Computed values

Calculations on Sb incorporated on the Ga sublattice in alpha-Ga2O3 (R-3c) (q = +2) with DFT-PBEsol yield a distance between Sb and its 3 nearest O neighbours of 1.96 Å, a force constant k of the Sb–O stretch (3 nearest O atoms) of 13.7 eV/Å², an interatomic distance r between Sb and its 4th–6th closest O atoms of 2.03 Å and a Sb–O stretching force constant for the 4th to 6th nearest O atoms of 8.8 eV/Å².